DFT results

| Compound | Case | Method | Remark | log10 of the equilibrium fractional coverage of the molecular (non-dissociated) precursor state at 400 °C, ignoring its reactions |
|---|---|---|---|---|
| amorphous HfO₂ with 6.7 OH/nm² | MoCl5 adsorbed on a full inhibitor layer of bis(dimethylamino)dimethylsilane (bound by SiMe2(NMe2)2 + H* → SiC4H12N* + C2H7N; 1.7 per nm²), less one molecule per cell,, 1.19 nm² supercell, gas pressure 10 Pa | transition-state theory on rev-vdW-DF2//r²SCAN+rVV10 | not checked against measurements; its electronic state is in doubt; one patch of a glass that a learned potential made; with estimated vibrations | -9.9 |